Relaxed structures from a DFT study of Ga on Si's site at the perfect screw dislocation in SiC (F-43m)

They can include metastable forms and reference structures, such as a clean host or a free molecule. Learned potentials proposed many of the starting structures, and made any amorphous part.

The defect in the dipole's cell (C288GaSi287, charge -1), relaxed in r2SCAN:
576
Lattice="16.3671 -15.1168 1.5399 15.8743 15.1168 -1.5401 0 0 12.3218" pbc="T T T"
Si 23.156 7.87 -0.747
C 10.639 7.189 -0.564
C 21.37 7.274 -0.589
Si 10.644 5.307 -0.517
Si 12.426 7.829 -0.466
Si 19.549 10.422 -0.461
C 14.237 4.708 -0.38
C 19.587 4.756 -0.437
Si 16.015 5.357 -0.375
C 16.002 7.243 -0.396
Si 17.781 7.887 -0.438
C 12.418 9.715 -0.433
C 17.771 9.779 -0.398
Si 14.195 10.362 -0.368
Si 14.265 2.824 -0.272
C 14.172 12.252 -0.252
Si 15.935 12.907 -0.223
C 10.924 -0.392 0.05
Si 31.341 0.307 0.018
Si 23.101 0.417 -0.031
C 15.88 14.797 -0.027
Si 4.421 0.369 0.068
C 19.771 -2.812 0.312
Si 10.877 -2.279 0.297
C 4.373 2.25 0.298
Si 27.687 2.782 0.323
Si 21.545 -2.159 0.37
C 25.907 2.118 0.412
C 9.129 -2.99 0.523
Si 6.146 2.869 0.504
Si 9.095 -4.818 0.601
C 6.141 4.756 0.584
C 23.399 -5.345 0.671
Si 24.064 5.346 0.693
C 24.071 7.232 0.738
C 7.286 -5.363 0.84
Si 7.938 5.34 0.818
C 7.94 7.229 0.774
Si 25.187 -4.745 0.914
C 22.264 4.782 0.921
Si 9.739 7.828 0.931
C 25.166 -2.82 0.993
Si 22.258 2.923 0.997
Si 20.466 7.904 0.987
C 20.462 9.797 1.034
Si 5.42 -2.138 1.144
C 8.271 -0.462 1.122
C 9.805 2.145 1.077
C 11.552 4.684 1.069
Si 13.334 5.329 1.135
Si 18.687 5.381 1.111
C 13.321 7.214 1.096
C 18.686 7.268 1.084
Si 15.104 7.858 1.132
Si 11.521 10.341 1.093
C 3.649 -2.799 1.201
Si 26.957 -2.254 1.214
C 20.496 2.246 1.213
Si 11.577 2.798 1.18
C 16.913 4.731 1.174
C 15.089 9.748 1.169
Si 16.864 10.393 1.169
C 15.166 2.193 1.308
Si 16.934 2.847 1.282
C 16.836 12.283 1.283
C 26.852 -0.375 1.457
C 18.753 -0.299 1.535
Si 1.751 0.338 1.549
Si 9.948 0.267 1.463
Si 15.227 0.309 1.512
Si 28.655 0.281 1.545
Si 20.487 0.358 1.451
C 13.474 -0.351 1.558
C 5.317 -0.256 1.577
C 15.41 -12.92 1.748
Si 13.519 -2.235 1.749
Si 17.175 -12.266 1.772
C 17.083 -2.835 1.769
Si 18.85 -2.178 1.785
C 28.6 2.164 1.809
Si 3.474 2.875 1.841
C 17.153 -10.378 1.879
Si 13.574 -9.794 1.915
Si 18.929 -9.733 1.941
Si 15.345 -7.257 1.919
C 15.335 -5.37 1.883
Si 17.111 -4.72 1.883
C 11.755 -2.888 1.853
C 11.792 -10.441 1.98
C 13.566 -7.905 1.954
C 18.922 -7.845 1.968
C 20.704 -5.318 2.018
Si 11.764 -4.772 1.958
Si 8.18 -2.25 2.01
Si 9.986 -7.286 2.12
Si 20.706 -7.207 2.066
C 9.987 -5.407 2.12
Si 22.498 -4.696 2.149
C 22.506 -2.794 2.053
Si 6.997 0.445 2.107
C 7.052 2.309 2.097
Si 24.98 2.804 2.096
C 24.981 4.695 2.161
Si 23.159 7.878 2.331
Si 6.376 -4.697 2.443
C 8.857 4.698 2.431
C 26.105 -5.409 2.471
C 6.386 -2.794 2.538
Si 23.119 0.444 2.486
C 23.175 2.307 2.494
Si 8.859 2.806 2.496
Si 21.364 5.392 2.502
C 10.635 7.207 2.516
C 21.372 7.275 2.49
Si 24.303 -2.25 2.582
C 19.588 4.756 2.641
Si 10.647 5.317 2.565
Si 12.424 7.835 2.623
Si 17.779 7.884 2.641
C 12.411 9.724 2.648
Si 19.547 10.416 2.621
C 27.875 -2.889 2.738
C 14.233 4.702 2.701
Si 16.013 5.354 2.704
C 16.001 7.239 2.657
C 17.77 9.774 2.682
Si 14.191 10.365 2.722
Si 2.726 -2.178 2.807
Si 29.64 -2.238 2.843
C 12.482 2.16 2.783
C 17.835 2.216 2.839
Si 14.257 2.818 2.812
Si 19.598 2.874 2.75
C 14.163 12.258 2.828
Si 15.929 12.909 2.862
C 21.439 -0.258 3.016
C 29.593 -0.349 3.033
Si 12.535 0.281 3.047
Si 17.876 0.336 3.042
C 10.732 -0.376 3.135
C 2.629 -0.292 3.057
C 16.128 -0.323 3.08
Si 26.069 0.266 3.128
Si 31.346 0.306 3.08
Si 4.364 0.359 3.141
C 15.866 14.799 3.057
C 18.075 -12.89 3.29
Si 14.501 -12.301 3.321
C 14.42 -2.866 3.304
Si 16.183 -2.206 3.274
C 14.476 -10.411 3.431
Si 16.253 -9.761 3.427
C 18.015 -5.338 3.45
Si 14.439 -4.75 3.415
C 19.77 -2.801 3.392
Si 10.834 -2.251 3.377
Si 21.543 -2.137 3.449
C 4.37 2.251 3.379
Si 27.696 2.798 3.413
C 19.826 -10.357 3.489
C 16.244 -7.873 3.461
Si 12.67 -7.284 3.513
Si 18.023 -7.226 3.491
C 12.666 -5.4 3.483
Si 19.796 -4.692 3.513
C 24.392 -0.462 3.47
C 25.926 2.145 3.515
Si 10.893 -9.807 3.567
Si 21.606 -9.726 3.629
C 10.891 -7.924 3.615
C 21.604 -7.845 3.638
C 9.046 -2.82 3.599
Si 6.135 2.923 3.595
Si 9.065 -4.743 3.678
C 6.135 4.783 3.671
Si 23.397 -7.247 3.798
C 23.404 -5.363 3.751
Si 24.058 5.34 3.773
C 24.066 7.229 3.815
C 7.282 -5.346 3.921
Si 7.939 5.346 3.9
C 7.936 7.233 3.854
Si 25.217 -4.82 3.991
C 22.266 4.755 4.008
Si 9.732 7.828 4.028
C 25.248 -2.991 4.067
Si 22.268 2.869 4.087
C 11.545 4.674 4.149
Si 20.464 7.902 4.064
C 20.456 9.79 4.116
Si 5.421 -2.159 4.223
C 9.785 2.117 4.18
C 16.916 4.716 4.244
Si 13.332 5.327 4.219
Si 18.684 5.38 4.188
C 13.32 7.212 4.175
C 18.697 7.265 4.155
Si 15.114 7.85 4.21
C 15.09 9.747 4.248
Si 11.521 10.337 4.19
C 3.65 -2.811 4.279
Si 26.999 -2.282 4.295
C 20.496 2.248 4.294
Si 11.567 2.784 4.268
Si 16.864 10.393 4.253
C 15.165 2.191 4.385
Si 16.934 2.845 4.356
C 16.84 12.287 4.361
C 27.044 -0.391 4.541
Si 20.544 0.369 4.524
C 13.472 -0.355 4.606
C 5.258 -0.291 4.634
C 18.782 -0.288 4.612
Si 1.748 0.338 4.641
Si 15.222 0.308 4.574
Si 28.737 0.282 4.626
Si 6.978 0.417 4.623
Si 9.901 0.243 4.722
C 15.41 -12.922 4.825
Si 17.176 -12.268 4.85
Si 13.514 -2.238 4.816
C 11.751 -2.895 4.909
C 17.087 -2.83 4.853
Si 18.855 -2.17 4.867
C 28.619 2.167 4.887
Si 3.472 2.875 4.925
C 17.153 -10.38 4.958
Si 13.577 -9.788 4.998
Si 18.929 -9.735 5.021
C 13.568 -7.901 5.037
C 18.922 -7.849 5.048
Si 15.346 -7.254 5.002
C 15.337 -5.368 4.966
Si 11.762 -4.777 5.026
Si 17.113 -4.717 4.965
C 11.798 -10.431 5.065
Si 20.705 -7.215 5.144
C 20.699 -5.329 5.096
C 22.488 -2.822 5.112
C 24.385 -0.472 5.145
Si 9.983 -7.289 5.183
C 9.983 -5.409 5.17
Si 22.488 -4.711 5.221
C 7.04 2.239 5.155
Si 24.96 2.798 5.178
C 24.971 4.693 5.243
Si 8.174 -2.301 5.267
Si 23.152 7.869 5.413
Si 6.365 -4.711 5.532
Si 24.297 -2.302 5.486
C 8.843 4.688 5.509
C 26.102 -5.407 5.581
C 6.368 -2.822 5.64
C 8.263 -0.472 5.608
C 23.165 2.241 5.597
Si 8.837 2.796 5.575
Si 10.639 5.305 5.646
Si 21.358 5.396 5.574
C 10.621 7.188 5.586
C 21.363 7.274 5.57
C 19.583 4.758 5.722
C 16.054 7.207 5.663
Si 12.412 7.82 5.707
Si 17.777 7.88 5.71
C 12.42 9.715 5.728
Si 19.544 10.421 5.702
C 27.87 -2.893 5.842
Si 19.594 2.876 5.829
C 14.236 4.708 5.781
Si 16.019 5.363 5.772
C 17.77 9.778 5.764
Si 14.199 10.377 5.808
Si 2.731 -2.173 5.888
Si 29.634 -2.232 5.933
C 12.499 2.162 5.864
C 17.829 2.222 5.921
Si 14.264 2.828 5.89
C 14.167 12.272 5.898
Si 15.934 12.912 5.941
Si 26.023 0.241 6.031
C 2.659 -0.285 6.142
C 21.381 -0.292 6.12
C 29.589 -0.344 6.143
Si 12.618 0.28 6.124
Si 17.871 0.34 6.113
Si 23.101 0.418 6.13
C 15.88 14.802 6.133
C 10.923 -0.393 6.211
C 16.114 -0.32 6.156
Si 31.341 0.308 6.179
Si 4.421 0.368 6.23
C 18.072 -12.89 6.372
Si 14.509 -12.294 6.402
C 14.41 -2.861 6.384
Si 16.176 -2.204 6.353
C 14.481 -10.408 6.511
Si 16.255 -9.76 6.508
C 16.246 -7.873 6.541
C 18.015 -5.341 6.531
Si 14.434 -4.747 6.495
C 19.771 -2.811 6.473
Si 10.877 -2.28 6.457
Si 21.545 -2.159 6.531
C 4.371 2.249 6.459
Si 27.686 2.783 6.483
C 19.825 -10.356 6.57
Si 10.886 -9.803 6.648
Si 12.665 -7.28 6.593
Si 18.024 -7.227 6.571
C 12.658 -5.394 6.564
Si 19.796 -4.698 6.593
C 25.907 2.118 6.573
Si 21.605 -9.719 6.72
C 10.882 -7.912 6.696
C 21.605 -7.838 6.723
C 9.128 -2.991 6.684
Si 6.145 2.868 6.665
C 6.139 4.754 6.745
C 23.399 -5.346 6.831
Si 9.094 -4.819 6.762
Si 23.4 -7.239 6.881
Si 24.061 5.346 6.855
C 7.936 7.228 6.935
C 24.067 7.232 6.899
C 7.285 -5.363 7.001
Si 7.935 5.339 6.978
Si 25.188 -4.746 7.075
C 22.261 4.783 7.082
Si 9.734 7.825 7.091
Si 20.457 7.905 7.149
C 25.167 -2.82 7.153
C 9.799 2.137 7.237
Si 22.257 2.924 7.158
C 11.537 4.666 7.229
C 18.681 7.27 7.246
C 20.461 9.797 7.195
Si 5.42 -2.138 7.305
C 8.269 -0.465 7.283
Si 11.57 2.791 7.34
C 16.91 4.735 7.334
Si 13.315 5.332 7.293
Si 18.681 5.386 7.272
C 13.215 7.175 7.251
Ga 15.098 7.86 7.291
C 15.089 9.859 7.334
Si 11.523 10.338 7.254
Si 16.853 10.408 7.332
C 3.651 -2.799 7.362
Si 26.958 -2.254 7.376
C 20.494 2.249 7.374
Si 16.93 2.855 7.442
C 16.848 12.302 7.445
C 15.165 2.193 7.468
C 26.852 -0.375 7.617
Si 9.945 0.264 7.624
Si 20.486 0.36 7.612
C 13.474 -0.351 7.719
C 5.317 -0.256 7.738
C 18.752 -0.295 7.696
Si 1.752 0.341 7.711
Si 15.226 0.311 7.673
Si 28.655 0.282 7.704
C 15.409 -12.919 7.908
Si 17.175 -12.266 7.932
C 17.083 -2.834 7.93
Si 13.519 -2.234 7.909
Si 18.85 -2.176 7.946
C 17.153 -10.378 8.039
C 15.335 -5.37 8.044
Si 17.111 -4.719 8.043
C 11.755 -2.889 8.014
C 28.601 2.165 7.969
Si 3.474 2.877 8.002
C 11.792 -10.44 8.141
Si 13.574 -9.793 8.076
Si 18.929 -9.733 8.102
C 13.566 -7.905 8.115
C 18.923 -7.845 8.129
Si 15.345 -7.256 8.08
Si 11.763 -4.772 8.119
Si 20.707 -7.208 8.227
C 20.705 -5.318 8.179
C 22.506 -2.795 8.214
Si 8.179 -2.251 8.171
Si 9.984 -7.286 8.282
C 9.986 -5.407 8.282
Si 22.499 -4.696 8.309
Si 6.997 0.444 8.267
C 7.05 2.308 8.258
Si 24.98 2.803 8.257
C 24.981 4.695 8.321
Si 23.155 7.878 8.493
C 26.104 -5.41 8.631
Si 6.374 -4.698 8.605
Si 23.119 0.443 8.646
C 8.852 4.695 8.592
C 6.386 -2.795 8.699
Si 24.304 -2.251 8.743
C 23.175 2.307 8.655
Si 8.857 2.804 8.656
Si 10.641 5.315 8.723
Si 21.361 5.394 8.664
C 10.615 7.204 8.687
C 21.366 7.277 8.654
C 19.584 4.76 8.804
Si 12.409 7.827 8.769
Si 17.775 7.878 8.816
C 12.411 9.722 8.809
C 17.769 9.775 8.843
Si 19.543 10.416 8.78
C 27.876 -2.888 8.9
C 12.481 2.158 8.944
Si 19.595 2.877 8.912
C 14.232 4.703 8.86
Si 16.017 5.36 8.877
C 16.054 7.205 8.919
Si 14.194 10.38 8.87
Si 2.73 -2.169 8.969
Si 29.642 -2.234 9.003
C 17.832 2.223 9.003
Si 14.257 2.822 8.97
C 14.158 12.273 8.999
Si 15.929 12.914 9.02
C 2.634 -0.285 9.218
C 16.128 -0.322 9.241
C 21.439 -0.258 9.177
C 29.593 -0.345 9.194
Si 12.535 0.281 9.208
Si 17.874 0.34 9.203
Si 31.346 0.309 9.241
C 15.867 14.803 9.219
C 10.731 -0.376 9.296
Si 26.07 0.265 9.289
Si 4.366 0.363 9.302
Si 16.183 -2.205 9.435
C 18.075 -12.888 9.451
Si 14.501 -12.3 9.482
C 14.42 -2.865 9.465
Si 10.834 -2.251 9.538
C 4.371 2.253 9.541
C 14.476 -10.41 9.592
C 19.825 -10.356 9.65
Si 16.253 -9.761 9.588
C 16.244 -7.873 9.621
C 12.666 -5.4 9.644
C 18.015 -5.338 9.611
Si 14.439 -4.75 9.576
C 19.771 -2.801 9.552
Si 21.544 -2.138 9.609
C 24.393 -0.462 9.631
Si 27.697 2.796 9.574
Si 10.893 -9.807 9.728
Si 12.669 -7.284 9.673
Si 18.024 -7.226 9.652
Si 19.797 -4.692 9.673
C 25.926 2.145 9.676
Si 21.606 -9.726 9.79
C 10.89 -7.925 9.776
C 21.603 -7.845 9.8
Si 9.064 -4.743 9.839
C 9.046 -2.82 9.76
Si 6.135 2.925 9.756
C 6.135 4.784 9.833
C 23.403 -5.364 9.912
Si 24.058 5.34 9.933
Si 23.397 -7.248 9.96
C 7.934 7.232 10.021
C 24.065 7.229 9.975
C 7.281 -5.346 10.082
Si 7.939 5.346 10.061
Si 25.218 -4.821 10.151
C 25.248 -2.992 10.229
Si 22.268 2.869 10.248
C 22.266 4.754 10.168
Si 9.729 7.827 10.193
Si 20.464 7.904 10.233
C 9.785 2.116 10.34
C 11.545 4.674 10.31
C 13.321 7.211 10.333
C 18.698 7.267 10.335
C 20.455 9.791 10.277
Si 11.52 10.336 10.344
C 3.651 -2.809 10.44
Si 5.422 -2.159 10.384
Si 11.567 2.783 10.427
C 16.916 4.719 10.424
Si 13.332 5.326 10.371
Si 18.685 5.382 10.355
Si 15.114 7.85 10.373
C 15.09 9.747 10.407
Si 16.864 10.394 10.405
Si 27.001 -2.283 10.455
C 15.165 2.191 10.546
C 20.496 2.247 10.455
Si 16.934 2.846 10.526
C 16.84 12.287 10.522
C 27.045 -0.392 10.703
Si 15.222 0.308 10.735
Si 20.544 0.368 10.685
C 13.472 -0.355 10.768
C 5.26 -0.29 10.794
C 18.782 -0.288 10.773
Si 1.749 0.341 10.801
Si 28.739 0.279 10.789
Si 6.979 0.418 10.784
Si 9.902 0.242 10.882
C 15.41 -12.919 10.986
Si 17.176 -12.266 11.011
C 17.087 -2.831 11.013
Si 13.514 -2.238 10.977
Si 18.855 -2.17 11.027
C 28.62 2.165 11.049
C 17.153 -10.379 11.119
C 15.337 -5.368 11.127
Si 17.113 -4.717 11.125
C 11.751 -2.895 11.071
Si 3.473 2.877 11.086
C 11.799 -10.432 11.226
Si 13.577 -9.789 11.159
Si 18.929 -9.735 11.182
C 13.568 -7.901 11.198
C 18.921 -7.849 11.209
Si 15.346 -7.254 11.162
Si 11.762 -4.777 11.187
Si 9.982 -7.289 11.343
Si 20.704 -7.215 11.305
C 9.983 -5.409 11.331
C 20.699 -5.329 11.257
C 22.488 -2.823 11.273
C 24.385 -0.472 11.306
C 7.042 2.241 11.317
Si 24.961 2.798 11.339
Si 22.488 -4.711 11.381
Si 8.174 -2.3 11.428
C 24.971 4.692 11.403
Si 24.297 -2.302 11.646
C 26.101 -5.408 11.745
Si 6.366 -4.71 11.693
Si 8.839 2.798 11.735
C 8.848 4.691 11.671
Si 21.362 5.395 11.735
C 6.368 -2.821 11.802
C 8.264 -0.471 11.768
C 23.165 2.24 11.757
C 27.87 -2.895 12.005
Si 2.731 -2.172 12.046
C 12.5 2.164 12.026
Si 19.596 2.873 11.99
Si 29.635 -2.235 12.098
C 17.832 2.217 12.085
Si 26.023 0.24 12.192
C 2.66 -0.285 12.302
C 16.114 -0.321 12.317
C 21.381 -0.293 12.281
C 29.59 -0.348 12.31
Si 12.618 0.281 12.286
Si 17.872 0.336 12.275
C 18.073 -12.888 12.533
C 14.41 -2.861 12.545
Si 16.177 -2.205 12.513
Si 14.509 -12.295 12.563
C 14.481 -10.408 12.673
C 19.826 -10.354 12.732
Si 16.255 -9.76 12.669
C 16.245 -7.873 12.702
Si 18.023 -7.227 12.732
C 12.658 -5.394 12.725
C 18.015 -5.341 12.691
Si 14.434 -4.747 12.656
Si 10.887 -9.804 12.808
Si 12.665 -7.28 12.754
Si 19.796 -4.698 12.753
Si 21.605 -9.718 12.881
C 10.882 -7.913 12.856
C 21.603 -7.837 12.885
Si 23.398 -7.238 13.044
